harmonic phonons (r2SCAN+U, with PBEsol+U's Born charges) gives CuNiMnO4 [Imma] a lowest frequency by r2SCAN+U among the optical phonons at the zone's centre and the waves that double the cell of 56 cm⁻¹.